DFT results

HSE predicts that rock salt CaO has a net magnetization of 0.00 μB per atom.